First-principles data

## first-order saddle point on the gas-phase protolysis pathway from SiH3N(CH3)2 + (CH3)2NNH2 to SiH3NHN(CH3)2 + HN(CH3)2, S = 0 pathway
ωB97X-D3(BJ) results
r_H–N (forming bond): 1.24 Å
Mayer bond order (MBO) of the H–N bond being formed: 0.51